the reaction Ru(cyclo[C(CHCH3)CHCHCHCH])(EtCp)* → Ru(EtCp)* + cyclo[C(CHCH3)CHCHCHCH]* on Al-terminated RuAl(100) by RPBE//rev-vdW-DF2 (remark: a bond is so stretched that an adsorbate may be little more than its pieces) -> activation energy from the adsorbed reactant 0.02 eV
NiCp adsorbed on Ni-terminated δ-Ni2Si(100) (axes b < a < c) by r²SCAN+rVV10//rev-vdW-DF2 (remark: the same calculation in rev-vdW-DF2 missed its lab check) -> energy of formation from Ni(s), CH4(g) and H2(g) 4.84 eV
gas-phase dissociative electron attachment e⁻ + Hf(MeCp)Me → HfMe + MeCp⁻ by PBE0-D3(BJ)//ωB97X-D3(BJ) (remark: not checked against measurements) -> reaction threshold energy from thermochemistry at 0 K 2.77 eV
GaN, layered hexagonal, buckling suppressed by constraint, Er dopant on 4.17% of cation sites, zero external stress, random alloy modelled by one Ga46Er2N48 SQS by LDA (remark: not checked against measurements) -> lattice constant a 3.308 Å, cell length c 4.663 Å
diamond (carbon), hydrogen in an interstitial position (H_i), charge 0, spin 1/2, about D3d symmetry, nucleus: H with 2 C at 1.13 Å, part of the defect, 1.13 Å from the atom with the most spin by HSE -> ¹H principal hyperfine coupling constant (smallest in magnitude) 38.8 MHz, middle principal ¹H HFC value by magnitude -197 MHz, largest-magnitude principal value of the ¹H hyperfine tensor -197 MHz
Ru(0001) (clean surface), reaction HfI4 → HfI3* + I* at a full inhibitor layer of butanal (bound by butanal → C4H7O* + ½ H2; 3.8 per nm²), in-plane cell area 1.57 nm² by r²SCAN+rVV10 (remark: the inhibitors move aside, over an unknown barrier) -> transition-state Bader charge of the reacting Ru atom 0.02 e, transition-state Bader charge of the reacting Hf atom 2.29 e, transition-state Bader charge of the reacting I atom -0.30 e
hydroxylated β-Ga2O3(010), with 5.8 terminal OH and 5.8 bridging OH per nm², band of the Ga-O stretch of OH bonded to Ga (mixed with the antisymmetric Ga-O stretch of OH bonded to two Ga; the 2nd highest in wavenumber of 3 such; 2 modes per cell), 1.4 nm² cell by r²SCAN+rVV10 -> ⟨d⟩ of the stretching bonds 1.869 Å
monoclinic IGZO (InGaZnO4) (P2/m), rhodium-for-gallium substitution (RhGa), no cation disorder, net spin moment per supercell 0 μB in charge state +2 and 1 μB in charge state +1 by r²SCAN (remark: a lower electronic state was found; one charge would lose its carrier to a band; such values missed their lab check) -> relaxation energy in charge state +2, from the equilibrium geometry of charge state +1 0.68 eV, electron–phonon coupling strength (Huang–Rhys factor) in charge state +2, from the geometry of charge state +1 19, ħω_eff, charge state q = +2, along the +2/+1 configuration coordinate 27 meV, relaxation energy in charge state +1, from the equilibrium geometry of charge state +2 0.93 eV, electron–phonon coupling strength (Huang–Rhys factor) in charge state +1, from the geometry of charge state +2 25, ħω_eff, charge state q = +1, along the +2/+1 configuration coordinate 31 meV
α-alumina (R-3c), vanadium-for-aluminum substitution, defect conc. 1E20/cm3, q = -1, 3 unpaired e⁻, directional avg., excl. free-carrier scattering by HSE06 (partly with r²SCAN force constants) + T-matrix and Boltzmann transport (remark: the same calculation in r2SCAN missed its lab check on dopants that give free carriers; the defect's scattering is probably a little low; leaves out scattering by the defect's spin or reorientation) -> lattice thermal conductivity κ_L at 200 K 59.5 W/(m K), lattice thermal conductivity κ_L at 400 K 23.6 W/(m K), lattice thermal conductivity κ_L at 600 K 15.4 W/(m K)
gas-phase reaction BCpCl2 → BCl2 + Cp by PBE0-D3(BJ) -> shortest B-C distance to the leaving group in the reactant geometry 1.575 Å, max. B-C bond length, leaving ligand in reactant 3.355 Å, total Wiberg-Mayer bond order to the leaving ligand 1.11, relaxed force constant of the bond that breaks 334 N/m, net Bader charge on the leaving group in the reactant -0.58 e, electronic bond dissociation energy without fragment relaxation 434 kJ mol⁻¹
vacuum-separated Hf0.5Zr0.5O2 (-111) slab containing 5 cation layers and constructed from the monoclinic structure (space group P21/c), 3 H2O adsorbed on each side of the slab per 44 Å² cell, alternating Hf and Zr cation planes by r²SCAN+rVV10 (remark: not checked against measurements) -> ⟨d_bond⟩ in cation layer 1 from the surface (both faces averaged) 2.143 Å, ⟨d_bond⟩ in cation layer 2 from the surface (both faces averaged) 2.133 Å, ⟨d_bond⟩ in cation layer 3 from the surface (both faces averaged) 2.133 Å
HI adsorbate on the mixed molybdenum/nitrogen termination of beta-Mo2N(001) by detailed balance with unit sticking on r²SCAN+rVV10//rev-vdW-DF2 (remark: the same calculation in rev-vdW-DF2 missed its lab check on binding energies) -> log10 of the desorption rate constant in s⁻¹ at 200 °C 5.9, log10 of the desorption rate constant in s⁻¹ at 300 °C 7.4, log10 of the desorption rate constant in s⁻¹ at 400 °C 8.4
(101)-oriented α-cristobalite SiO2 with a single-silanol surface concentration of 4.9 × 10¹⁴ cm⁻², C atom (in a molecule with no bond to the surface; bonded to 2 H and 2 C) of intact adsorbed (2,4-dimethylpentadienyl)(ethylcyclopentadienyl)ruthenium, surface concentration Γ = 0.61 nm⁻² by r²SCAN+rVV10 -> internuclear distance of the carbon-hydrogen bond 1.09 Å, shortest C–C bond 1.49 Å, length of the longest carbon–carbon bond 1.53 Å, height above the topmost non-hydrogen atom of the adsorbate-free surface 3.0 Å
w-aluminum nitride, germanium-for-nitrogen substitution (GeN), charge 0, spin 1/2, about C1 symmetry, nucleus: N with 4 Al at 1.87 to 1.89 Å, 3.13 Å from the atom with the most spin, mean of 2 alike by DD-PBE0 on HSE06 geometries -> isotropic hyperfine parameter A_iso of ¹⁴N 5.34 MHz, nitrogen-14 anisotropic hyperfine parameter (A∥ − a)/2 1.51 MHz, ¹⁴N NQCC -0.57 MHz, Voronoi atomic spin population ρ 0.029 electrons
amorphous 1:1:2 indium-gallium-zinc oxide, O atom (neighbours Ga at 1.91 Å (which has 5 O), Zn at 2.08 Å (4 O), Zn at 2.09 Å (4 O), In at 2.21 Å (6 O); 2.25 Å from the defect) at an O vacancy (charge +2; the missing O was bonded to 1 In, 1 Ga and 2 Zn; nearest metals Zn at 1.7 Å, In at 2.3 Å, Ga at 2.5 Å, Zn at 3.1 Å and Zn at 3.3 Å) by r²SCAN (remark: not checked against measurements; a learned potential made the glass; includes a lasting rearrangement of the glass; without the cell's charged background, about 0.2 eV higher per unit of positive charge; with the core hole its sign may differ) -> initial-state oxygen 1s core-electron binding energy minus its mean value in the film without defects 0.35 eV, initial-state contribution to the O 1s binding energy shift, referenced to the same atom with no defect present 0.92 eV
gas-phase dissociative electron attachment e⁻ + BH2Ph → BHPh + H⁻ by PBE0-D3(BJ)//ωB97X-D3(BJ) (remark: not checked against measurements) -> reaction threshold energy from thermochemistry at 0 K 3.74 eV